Calculated properties

Compound	System	Theory	Remark	Result
gas-phase reaction of Ru(CH2CHCH2)2(COD) and AlCl3 yielding Ru(CH2CHCH2)(COD)Cl and Al(CH2CHCH2)Cl2	cod: 1,5-cyclooctadiene	transition-state theory with Eckart tunneling on ωB97M-V//ωB97X-D3(BJ)	not checked against measurements; in ωB97M-V at 300 °C it's limited by the products' separation, so only an upper bound	log10 of the reaction probability per collision (100 °C, high-pressure limit) -14.6; log10 of the reaction probability per collision (200 °C, high-pressure limit) -11.0; log10 of the reaction probability per collision (300 °C, high-pressure limit) -8.6; log10 of the reaction probability per collision (400 °C, high-pressure limit) -7.1
the gas-phase oxidative addition Ru(acac)2(CO) + CH3CH2I → Ru(C2H5)(acac)2I(CO)	acac: acetylacetonate	transition-state theory with Eckart tunneling on ωB97M-V//ωB97X-D3(BJ)	this method missed its lab check on rates; part of the path wasn't followed, so the barrier may be higher; may be far slower at low pressure; backside and radical paths weren't searched	log10 of the reaction probability per collision (100 °C, high-pressure limit) -18.4; log10 of the reaction probability per collision (200 °C, high-pressure limit) -15.8; log10 of the reaction probability per collision (300 °C, high-pressure limit) -14.1; log10 of the reaction probability per collision (400 °C, high-pressure limit) -12.9
bimolecular gas-phase exchange RuF5 + SiCl4 → RuClF4 + SiCl3F	-	transition-state theory with Eckart tunneling on ωB97M-V//ωB97X-D3(BJ)	not checked against measurements; overstated, as the saddle lies below the reactants	log10 of the reaction probability per collision (100 °C, high-pressure limit) -1.2; log10 of the reaction probability per collision (200 °C, high-pressure limit) -2.1; log10 of the reaction probability per collision (300 °C, high-pressure limit) -2.7; log10 of the reaction probability per collision (400 °C, high-pressure limit) -3.1
gas-phase reaction Si(CH3)3(N(CH3)2) + SiCl(OSiH3)3 → SiCl(CH3)3 + Si(OSiH3)3(N(CH3)2)	second reactant: a molecular model of a chloride; surface modeled: silica	transition-state theory with Eckart tunneling on ωB97M-V//ωB97X-D3(BJ)	not checked against measurements; part of the path wasn't followed, so the barrier may be higher	log10 of the reaction probability per collision (100 °C, high-pressure limit) -22.1; log10 of the reaction probability per collision (200 °C, high-pressure limit) -19.4; log10 of the reaction probability per collision (300 °C, high-pressure limit) -17.5; log10 of the reaction probability per collision (400 °C, high-pressure limit) -16.2
the gas-phase oxidative addition Pt(acac)2 + N2H4 → Pt(acac)2(NH2)2	acac: acetylacetonate	transition-state theory with Eckart tunneling on ωB97M-V//ωB97X-D3(BJ)	this method missed its lab check on rates; spin-contaminated; may be far slower at low pressure	log10 of the reaction probability per collision (100 °C, high-pressure limit) -38.3; log10 of the reaction probability per collision (200 °C, high-pressure limit) -31.1; log10 of the reaction probability per collision (300 °C, high-pressure limit) -26.4; log10 of the reaction probability per collision (400 °C, high-pressure limit) -23.1
gas-phase abstraction Cu(P(CH3)3)(acac) + H → Cu(P(CH2)(CH3)2)(acac) + H2	acac: acetylacetonate	transition-state theory with Eckart tunneling on ωB97M-V//ωB97X-D3(BJ)	not checked against measurements	log10 of the reaction probability per collision (100 °C, high-pressure limit) -6.7; log10 of the reaction probability per collision (200 °C, high-pressure limit) -5.8; log10 of the reaction probability per collision (300 °C, high-pressure limit) -5.2; log10 of the reaction probability per collision (400 °C, high-pressure limit) -4.7
gas-phase protolysis MoH(CH3O)Cp2 + CH3OH → Mo(CH3O)2Cp2 + H2	-	transition-state theory with Eckart tunneling on ωB97M-V//ωB97X-D3(BJ)	this method missed its lab check on rates	log10 of the reaction probability per collision (100 °C, high-pressure limit) -31.9; log10 of the reaction probability per collision (200 °C, high-pressure limit) -26.2; log10 of the reaction probability per collision (300 °C, high-pressure limit) -22.4; log10 of the reaction probability per collision (400 °C, high-pressure limit) -19.7
the gas-phase protolysis MoBr4 + N2H4 → Mo(NH2NH)Br3 + HBr	-	transition-state theory with Eckart tunneling on ωB97M-V//ωB97X-D3(BJ)	this method missed its lab check on rates; overstated, as the saddle lies below the reactants	log10 of the reaction probability per collision (100 °C, high-pressure limit) -2.4; log10 of the reaction probability per collision (200 °C, high-pressure limit) -2.9; log10 of the reaction probability per collision (300 °C, high-pressure limit) -3.2; log10 of the reaction probability per collision (400 °C, high-pressure limit) -3.3
the gas-phase ligand exchange Ta(CH3)3Cl2 + GeH4 → TaH(CH3)2Cl2 + GeH3CH3	-	transition-state theory with Eckart tunneling on ωB97M-V//ωB97X-D3(BJ)	not checked against measurements	log10 of the reaction probability per collision (100 °C, high-pressure limit) -26.2; log10 of the reaction probability per collision (200 °C, high-pressure limit) -21.7; log10 of the reaction probability per collision (300 °C, high-pressure limit) -18.8; log10 of the reaction probability per collision (400 °C, high-pressure limit) -16.7
the gas-phase ligand exchange Mo((CH3)3CN)2(N(CH3)2)2 + SiH2Cl2 → MoH((CH3)3CN)2(N(CH3)2) + SiHCl2N(CH3)2	-	transition-state theory with Eckart tunneling on ωB97M-V//ωB97X-D3(BJ)	not checked against measurements; overstated, as the saddle lies below the reactants	log10 of the reaction probability per collision (100 °C, high-pressure limit) -7.9; log10 of the reaction probability per collision (200 °C, high-pressure limit) -7.9; log10 of the reaction probability per collision (300 °C, high-pressure limit) -7.9; log10 of the reaction probability per collision (400 °C, high-pressure limit) -7.9
the gas-phase ligand exchange Mo(CH3)F5 + Al(CH3)3 → Mo(CH3)2F4 + Al(CH3)2F	-	transition-state theory with Eckart tunneling on ωB97M-V//ωB97X-D3(BJ) (ωB97X-V for some structures)	not checked against measurements; overstated, as the saddle lies below the reactants	log10 of the reaction probability per collision (100 °C, high-pressure limit) -1.5; log10 of the reaction probability per collision (200 °C, high-pressure limit) -2.4; log10 of the reaction probability per collision (300 °C, high-pressure limit) -3.0; log10 of the reaction probability per collision (400 °C, high-pressure limit) -3.4
the gas-phase oxygen transfer NbHCp2 + N2O → NbH(O)Cp2 + N2	-	transition-state theory with Eckart tunneling on ωB97M-V//ωB97X-D3(BJ)	this method missed its lab check on rates; needs a change of spin, so may be far slower; a far lower saddle may exist; overstated, as the saddle lies below the reactants	log10 of the reaction probability per collision (100 °C, singlet path, high-pressure limit) 0.0; log10 of the reaction probability per collision (200 °C, singlet path, high-pressure limit) -0.1; log10 of the reaction probability per collision (300 °C, singlet path, high-pressure limit) -0.6; log10 of the reaction probability per collision (400 °C, singlet path, high-pressure limit) -1.2
silylation channel of the gas-phase RuOF4 + SiHCl3 reaction leading to RuO(SiCl3)F3 + HF	-	transition-state theory with Eckart tunneling on ωB97M-V//ωB97X-D3(BJ)	not checked against measurements	log10 of the reaction probability per collision (100 °C, high-pressure limit) -24.9; log10 of the reaction probability per collision (200 °C, high-pressure limit) -20.8; log10 of the reaction probability per collision (300 °C, high-pressure limit) -18.1; log10 of the reaction probability per collision (400 °C, high-pressure limit) -16.2
the gas-phase protolysis SiH(N(CH3)2)3 + HBr → SiHBr(N(CH3)2)2 + HN(CH3)2	-	transition-state theory with Eckart tunneling on ωB97M-V//ωB97X-D3(BJ)	this method missed its lab check on rates; overstated, as the saddle lies below the reactants	log10 of the reaction probability per collision (100 °C, high-pressure limit) -2.4; log10 of the reaction probability per collision (200 °C, high-pressure limit) -2.9; log10 of the reaction probability per collision (300 °C, high-pressure limit) -3.2; log10 of the reaction probability per collision (400 °C, high-pressure limit) -3.4
gas-phase reaction between SiH2I2 and SiHCl yielding the insertion product SiH2ClSiHI2	-	transition-state theory with Eckart tunneling on ωB97M-V//ωB97X-D3(BJ)	this method missed its lab check on rates; may be far slower at low pressure	log10 of the reaction probability per collision (100 °C, high-pressure limit) -5.7; log10 of the reaction probability per collision (200 °C, high-pressure limit) -5.6; log10 of the reaction probability per collision (300 °C, high-pressure limit) -5.5; log10 of the reaction probability per collision (400 °C, high-pressure limit) -5.4
protonolysis reaction VOCl3(g) + CH3OH(g) → VO(CH3O)Cl2(g) + HCl(g)	-	transition-state theory with Eckart tunneling on ωB97M-V//ωB97X-D3(BJ)	this method missed its lab check on rates	log10 of the reaction probability per collision (100 °C, high-pressure limit) -10.1; log10 of the reaction probability per collision (200 °C, high-pressure limit) -9.1; log10 of the reaction probability per collision (300 °C, high-pressure limit) -8.3; log10 of the reaction probability per collision (400 °C, high-pressure limit) -7.8
the gas-phase ligand exchange Cu(acac)2 + Al(C2H5)3 → Cu(C2H5)(acac) + Al(C2H5)2(acac)	acac: acetylacetonate	transition-state theory with Eckart tunneling on ωB97M-V//ωB97X-D3(BJ)	not checked against measurements; a far lower saddle may exist; overstated, as the saddle lies below the reactants	log10 of the reaction probability per collision (100 °C, high-pressure limit) -5.0; log10 of the reaction probability per collision (200 °C, high-pressure limit) -5.5; log10 of the reaction probability per collision (300 °C, high-pressure limit) -5.8; log10 of the reaction probability per collision (400 °C, high-pressure limit) -6.0
gas-phase silylation Ni(Me-amd)2 + SiH4 → Ni(Me-amd)(SiH3) + HMe-amd	HMe-amd: N,N'-dimethylacetamidine, Me-amd: N,N'-dimethylacetamidinate	transition-state theory with Eckart tunneling on ωB97M-V//ωB97X-D3(BJ)	not checked against measurements; needs a change of spin, so may be far slower	log10 of the reaction probability per collision (100 °C, triplet path, high-pressure limit) -15.5; log10 of the reaction probability per collision (200 °C, triplet path, high-pressure limit) -12.8; log10 of the reaction probability per collision (300 °C, triplet path, high-pressure limit) -11.0; log10 of the reaction probability per collision (400 °C, triplet path, high-pressure limit) -9.6
the gas-phase ligand exchange Rh(C2H4)2(acac) + SiH3N(CH3)2 → Rh(N(CH3)2)(C2H4)2 + SiH3OC(CH3)(CHC(CH3)(O))	acac: acetylacetonate	transition-state theory with Eckart tunneling on ωB97M-V//ωB97X-D3(BJ)	not checked against measurements; in ωB97M-V at 300 °C it's limited by the products' separation, so only an upper bound	log10 of the reaction probability per collision (100 °C, high-pressure limit) -21.3; log10 of the reaction probability per collision (200 °C, high-pressure limit) -16.6; log10 of the reaction probability per collision (300 °C, high-pressure limit) -13.6; log10 of the reaction probability per collision (400 °C, high-pressure limit) -12.1
protonolysis reaction WCl6(g) + CH3SH(g) → W(CH3S)Cl5(g) + HCl(g)	-	transition-state theory with Eckart tunneling on ωB97M-V//ωB97X-D3(BJ) (ωB97X-V for some structures)	this method missed its lab check on rates	log10 of the reaction probability per collision (100 °C, high-pressure limit) -16.5; log10 of the reaction probability per collision (200 °C, high-pressure limit) -14.0; log10 of the reaction probability per collision (300 °C, high-pressure limit) -12.3; log10 of the reaction probability per collision (400 °C, high-pressure limit) -11.1
gas-phase abstraction Rh(EtCp)(chd) + Br → Rh(cyclo[C(CHCH3)CHCHCHCH])(chd) + HBr	chd: 1,3-cyclohexadiene	transition-state theory with Eckart tunneling on ωB97M-V//ωB97X-D3(BJ)	not checked against measurements; overstated, as the saddle lies below the reactants	log10 of the reaction probability per collision (100 °C, high-pressure limit) -2.1; log10 of the reaction probability per collision (200 °C, high-pressure limit) -2.2; log10 of the reaction probability per collision (300 °C, high-pressure limit) -2.3; log10 of the reaction probability per collision (400 °C, high-pressure limit) -2.3
gas-phase oxidative addition Ir(hfac)(CO) + N2H4 → Ir(hfac)(NH2)2(CO)	hfac: hexafluoroacetylacetonate	transition-state theory with Eckart tunneling on ωB97M-V//ωB97X-D3(BJ)	this method missed its lab check on rates; spin-contaminated; overstated, as the saddle lies below the reactants; may be far slower at low pressure	log10 of the reaction probability per collision (100 °C, high-pressure limit) -5.0; log10 of the reaction probability per collision (200 °C, high-pressure limit) -5.1; log10 of the reaction probability per collision (300 °C, high-pressure limit) -5.1; log10 of the reaction probability per collision (400 °C, high-pressure limit) -5.1
bimolecular oxidative-addition reaction between Rh(CH2CHCH2)(CO)2(g) and CH4(g) producing RhH(CH2CHCH2)(CH3)(CO)2(g)	-	transition-state theory with Eckart tunneling on ωB97M-V//ωB97X-D3(BJ)	this method missed its lab check on rates; may be far slower at low pressure	log10 of the reaction probability per collision (100 °C, high-pressure limit) -25.7; log10 of the reaction probability per collision (200 °C, high-pressure limit) -21.1; log10 of the reaction probability per collision (300 °C, high-pressure limit) -18.1; log10 of the reaction probability per collision (400 °C, high-pressure limit) -15.9
vapor-phase silylation Pt(CH3)2(1,5-cod) + SiHCl3 → Pt(SiCl3)(CH3)(1,5-cod) + CH4	cod: 1,5-cyclooctadiene	transition-state theory with Eckart tunneling on ωB97M-V//ωB97X-D3(BJ)	not checked against measurements	log10 of the reaction probability per collision (100 °C, high-pressure limit) -14.6; log10 of the reaction probability per collision (200 °C, high-pressure limit) -12.9; log10 of the reaction probability per collision (300 °C, high-pressure limit) -11.9; log10 of the reaction probability per collision (400 °C, high-pressure limit) -11.1